Computed values

With DFT (PBEsol), we obtain for fluorite ThO₂ (+2% biaxial strain in the (001) plane) a directional harmonic mean hole mass ⟨1/mh*⟩⁻¹ of 1.240 m₀, an energy relative to the unstrained structure of 13.98 meV atom⁻¹ and an average in-plane stress (tensile positive) of 7.909 GPa.
Calculations on a sheet of GaS (gallium sulfide) (+1% uniaxial strain in its plane, at right angles to a shortest lattice vector) with HSE06@PBE yield a CBM depth below vacuum of 3.64 eV.
Calculations on a sheet of TiSTe (+3% biaxial strain in its plane) with DFT (PBEsol) yield an energy relative to the unstrained structure of 13.22 meV atom⁻¹ and a mean normal membrane stress (tension positive) of 1.948 N/m.
Calculations on 2H-WTe₂ with LDA+SOC yield an atomic volume of 24.1 Å3/atom.
With PET-MAD-S 1.6+D3(BJ) (machine-learned potential), we obtain for SnGeSSe₃ in P3m1, trigonal a softest optical mode frequency at q = 0 (negative if unstable) of 25.84 cm-1.
With DFT (r2SCAN), we obtain for In₄O₄TeSe in Cmmm, orthorhombic (on the lattice of Bi4O4TeSe) a N(E) within ~0.2 eV of EF of 0.246 states/eV per atom.
With HSE06@PBE, we obtain for InY2AlN4 in P-4m2 (-1% uniaxial strain along [100]) a calculated energy band gap of 1.21 eV.
Calculations on ScInO₃ (scandium indium oxide) in P6₃/mmc, hexagonal (-3% biaxial strain in the (10-10) plane) with CHGNet 0.3.0 (machine-learned potential) yield an energy relative to the unstrained structure of 13.77 meV atom⁻¹ and an average in-plane stress (tensile positive) of -5.820 GPa.